HSE06 gives a Ta interstitial defect (Ta_i) in corundum (Al2O3) (charge -1, spin 1, about C1 symmetry, nucleus: O with 4 Al at 1.82 to 2.14 Å, 3.23 Å from the atom with the most spin) (remark: this charge is never the stable one; the ground state is unsure) an isotropic ¹⁷O hyperfine coupling a of -22.0 MHz, an axial ¹⁷O hyperfine coupling b (A∥ = a + 2b) of -2.34 MHz, a quadrupole coupling eQVzz/h of ¹⁷O of 2.45 MHz, a field-gradient asymmetry η of 0.36, a net spin on the atom (in its Voronoi cell) of 0.051 electrons and a net s spin on the atom (in its PAW sphere) of 0.005 electrons.

RPBE//rev-vdW-DF2 predicts that AlCl3 on NiAl(110) (Al/Ni termination) precovered by N,N′-dimethylacetamidinate at 3.0 per nm² (1.64 nm² cell, Me-amd: N,N'-dimethylacetamidinate) (remark: the same calculation in rev-vdW-DF2 missed its lab check on clean surfaces) has an adsorption energy (negative if bound) of 1.99 eV.

rev-vdW-DF2 gives the reaction Si2Cl6* → 2 SiCl3* on Si-terminated NbSi2(10-12) precovered with 7.8 Cl per nm² (cell cross-section 1.53 nm^2) (remark: this method missed its lab check on clean surfaces' barriers; the surface itself rearranges; counts from the reactant's rearranged layer; the top may be too high, as its layer is in a higher form than the reactant's; only an estimate, as no saddle converged) an energy of the transition state relative to the gas-phase reactant of 3.79 eV.

RPBE//r2SCAN+rVV10 gives the etch step (*GeH)(*Si)2SiH + Cl2(g) → (*Si)2SiHCl + *GeHCl (Cl2 breaking the Si-Ge dimer bond) on Si0.5Ge0.5(100)-2×1 with one H saturating the dangling bond of each dimer atom (Si site, nearest neighbors before the step: H 1.49 Å, Si 2.35 Å, Si 2.36 Å, Ge 2.46 Å, bond broken: 2.46 Å, cell area: 1.22 nm²) (remark: not checked against measurements; one random arrangement of the alloy; the molecule's second half may instead land elsewhere or escape) a reaction energy (from the separated reactants to the product) of -2.37 eV.

ωB97X-D3(BJ) predicts that the gas-phase abstraction Si(CH3)3(N(CH3)2) + O → Si(CH3)3(N(CH2)(CH3)) + OH has an activation entropy at 298 K and 1 bar (from separated reactants, triplet path) of -113.5 J/(mol K) and a zero-point contribution to the activation enthalpy (from separated reactants, triplet path) of -1.4 kJ/mol.

r2SCAN+rVV10 gives the band of the umbrella of CH3 bonded to C (mixed with the bend of CH bonded to two C and O; 5 modes per cell) at the reacting site after the step O-SiMe3* + [AlMe2(OiPr)]2 → O-Al2Me3(OiPr)2* + SiMe4 (earlier: SiMe3(NMe2) binds at O-H and loses NMe2 as HNMe2) on hydroxylated (101) face of α-cristobalite SiO2 with 4.9 OH nm⁻² present as single silanols (supercell cross-section 1.6 nm²) (remark: not checked against measurements; the product may have lower forms) an infrared intensity (per cell, field normal to the surface) of 21 km/mol.

r2SCAN+rVV10 predicts that a shorted capacitor of wurtzite AlN (0001) between Pt(111) electrodes (8 cation planes thick, fcc Pt strained to fit the film, abrupt single-domain model, with 1/3 N added for each outermost cation at its top interface, polarized toward the top interface, planes counted from the interface that the polarization points away from) (remark: not checked against measurements; an electrode reconstructed) has a density of states at the Fermi level in cation plane 1 of 0.0068 per eV per cation, a density of states at the Fermi level in cation plane 2 of 0.0012 per eV per cation, a density of states at the Fermi level in cation plane 3 of 0.00014 per eV per cation, a density of states at the Fermi level in cation plane 4 of 1.7e-05 per eV per cation, a density of states at the Fermi level in cation plane 5 of 2.5e-05 per eV per cation and a density of states at the Fermi level in cation plane 6 of 0.00019 per eV per cation.

binary-encounter-Bethe (BEB) theory on G0W0 levels//ωB97X-D3(BJ) gives gaseous GeCl2Br (name: bromodichlorogermyl radical) (remark: this method missed its lab check) a peak total electron-impact ionization cross section of 14.3 Å².

r2SCAN with half a core hole predicts that an O atom (neighbours Ga at 1.79 Å (which has 4 O), Zn at 1.92 Å (4 O), Zn at 1.93 Å (4 O)) in amorphous Ga-Zn oxide (Ga:Zn = 1:5) (defect-free, quenched sample 2, 1 eV broadening, energy scale calibrated to ZnO's measured peak) (remark: such values missed their lab check; a learned potential made the glass) has an onset of the O K-edge absorption (where the cross-section reaches 0.25 Mb) of 532.09 eV, a centroid of the O K-edge absorption (over 528 to 548 eV) of 539.00 eV, a peak energy of the O K-edge absorption (1st of 2 peaks) of 536.7 eV and a peak energy of the O K-edge absorption (2nd of 2 peaks) of 543.5 eV.

r2SCAN predicts that the F-Al pair (F_O–Al_Y) in C-type Y2O3 (charge state +1, at the Y site coordinated by 6 O at 2.25–2.33 Å) has a Bader charge of O (one atom 3.6 Å from the defect's centre) of -1.47 e, a Bader charge of O (one atom 4.1 Å from the defect's centre) of -1.45 e, a Bader charge of Y (one atom 4.1 Å from the defect's centre) of 2.20 e, a Bader charge of O (mean over 2 atoms 4.3 Å from the defect's centre) of -1.46 e, a Bader charge of Y (one atom 4.3 Å from the defect's centre) of 2.20 e and a Bader charge of Y (one atom 4.7 Å from the defect's centre) of 2.20 e.

harmonic transition-state theory on RPBE//rev-vdW-DF2 predicts that the reaction CHCHC* → CHC* + CH* on Mo/Si-terminated tetragonal MoSi2(110) has a log10 of the forward rate constant in s⁻¹ (200 °C) of -7.1, a log10 of the forward rate constant in s⁻¹ (300 °C) of -3.5, a log10 of the forward rate constant in s⁻¹ (400 °C) of -0.9 and a log10 of the backward rate constant in s⁻¹ (300 °C, per site at unit coverages) of -2.6.

RPBE//r2SCAN+rVV10 gives the reaction AlMe3 → AlMe2* + Me* (dissociative adsorption) on bare rutile TiO2(110) (1.15 nm² cell) (remark: not checked against measurements; other bonds change too; sensitive to the slab's thickness) a reaction energy (from the separated reactants to the product) of 0.01 eV.